Simulation summary

compound & symmetry & case & functional & result \\
\hline
EuIrIn4 & Cmcm & 193Ir Mössbauer spectrum & r²SCAN & quadrupole splitting (Ir) -1.29 mm/s; field gradient Vzz (Ir) -7.33 ×10²¹ V/m²; field gradient's asymmetry (Ir) 0.94 \\
Au2 Ba1 Y1 & P4/mmm, tetragonal & recoil-free γ-ray resonance absorption by gold-197 & r²SCAN & quadrupole splitting (Au) -0.75 mm/s; field gradient Vzz (Au) -7.06 ×10²¹ V/m²; field gradient's asymmetry (Au) 0.00 \\